DFT results

## TlBiNiMnO6 (Pc)
r²SCAN+U results
enthalpy of formation: -1.4 eV atom⁻¹